| formula | case | theory | Seebeck coefficient at 600 K (doping 1e+18 per cm³) [μV/K] | Seebeck coefficient at 600 K (doping 1e+19 per cm³) [μV/K] | Seebeck coefficient at 600 K (doping 1e+20 per cm³) [μV/K] | Seebeck coefficient at 600 K (doping 1e+21 per cm³) [μV/K] |
|---|---|---|---|---|---|---|
| rocksalt CaO | CB electrons | HSE06+SOC | -615 | -418 | -226 | -75 |